hybrid DFT (HSE06) predicts that a silicon vacancy (V_Si) in the vicinity of the Si(111)-Si₃N₄ interface (d = 3.7 Å into Si from interface 1, 4 bonded Si neighbours) (remark: one site in one model; the defect moves or rebonds away from this site; this method missed its lab check) has an isotropic 29Si hyperfine splitting constant of the atom bearing the most spin density, in the +1 charge state of -296.1 MHz. rev-vdW-DF2//r²SCAN+rVV10 predicts that the reaction O-SiH3* + H2Se → O-SiH2(SeH)* + H2 (co-reactant's ligand exchange; following O-H* + SiH3(NiPr2) → O-SiH3* + HNiPr2; the grafted Si is bonded to one O of the surface) on OH-terminated α-cristobalite SiO₂(101) with 4.9 OH nm⁻² as single silanols (slab area 1.63 nm² per cell) (remark: not checked against measurements) has a reactant adsorption energy (negative if bound) of -0.38 eV, a reaction energy from separated reactants to separated products of -0.72 eV, an energy of reaction ΔEr at the most favourable site studied (reactants and products both separated) of -0.82 eV, a net energy change for adsorption plus surface reaction, starting from separated reactants and excluding product desorption of -0.81 eV and a desorption energy E_des of the gaseous product of 0.09 eV. r²SCAN+rVV10 gives the reaction AlMe3 → AlMe2* + Me* (dissociative adsorption) on bare p(2×2) reconstruction of Ge(100), dimers buckled (periodic surface cell, 1.28 nm²) (remark: a more strongly bound state lies off this path) a ZPE shift of the initial-state adsorption energy (before reaction) of 0.04 eV. CCSD(T)//ωB97X-D3(BJ) predicts that the gas-phase dissociative ionization e⁻ + Co(EtCp)H → Co(EtCp) + H⁺ + 2 e⁻ (remark: not checked against measurements) has a thermodynamic threshold (T = 0 K) of 16.59 eV.